With LAK on r2SCAN geometries, we obtain for an In atom (bonded to 5 O and 1 H; to 5 O without the defect; 1.86 Å from the defect) at interstitial H (charge -1; as H on metal; nearest metals Zn at 1.8 Å, In at 1.9 Å, Zn at 2.5 Å, In at 3.4 Å and Zn at 3.5 Å) in a-InGaZnO4 (cooling rate 3 K/ps) (remark: such values missed their lab check, which had only other elements; a learned potential made the glass; usually not the lowest form at this charge; includes a lasting rearrangement of the glass; the sign means little, as η is near 1) a quadrupole coupling C_Q of ¹¹⁵In of -141 MHz.